First-principles data

When an O atom (bonded to 2 In and 1 Ga; 2.71 Å from the defect) at an O vacancy holding one H (charge +1; as H on metal; the missing O was bonded to 3 In and 1 Zn; nearest metals In at 2.1 Å, In at 2.3 Å, In at 2.4 Å, Zn at 2.4 Å and Zn at 3.0 Å) in a-InGaZnO4 is calculated with r2SCAN (remark: not checked against measurements; a learned potential made the glass; without the cell's charged background, about 0.2 eV higher per unit of positive charge; with the core hole its sign may differ), the initial-state O 1s binding-energy shift (relative to its element's mean in the defect-free film) is 0.17 eV and the initial-state O 1s binding-energy shift (relative to the same atom without the defect) is 0.34 eV. We ran r2SCAN on an O atom (bonded to 4 In; 3.49 Å from the defect) at interstitial H (charge -1; as H on metal; nearest metals Zn at 1.6 Å, In at 2.1 Å, In at 3.1 Å, In at 3.6 Å and Zn at 3.6 Å) in amorphous In-Zn oxide (In:Zn = 2:1) (remark: not checked against measurements; a learned potential made the glass; usually not the lowest form at this charge; without the cell's charged background, about 0.2 eV higher per unit of positive charge; with the core hole its sign may differ) and found that its initial-state O 1s binding-energy shift (relative to its element's mean in the defect-free film) is -0.17 eV and its initial-state O 1s binding-energy shift (relative to the same atom without the defect) is -0.15 eV.